Computed values

formula	symmetry	system	method	remark	cell spin magnetic moment [μ_B]	maximum local spin moment [μ_B]
gadolinium pyrosilicate	C2/m	neutral oxygen vacancy defect (site 3 of 3), 33-site supercell	r2SCAN	-	42	6.756
lithium strontium iridium oxide LiSr₃IrO₆	R3̄c	iridium-site iron, 1-in-4 replacement	HSE06	doubtful	5	2.913
scandium indium oxide Sc₃InO₆	R3̄	scandium-site lead (site 1 of 2), 1-in-12 replacement	r2SCAN	-	0.999	0.262
sodium hexafluoronickelate(III)	P2₁/c	fluorine-site chlorine (site 2 of 3), 1-in-24 replacement	BEEF-vdW	-	3.999	0.778